- hexagonal CdSnTe2 in P-6m2: PBE+D3(BJ) volume 37.3 A^3/atom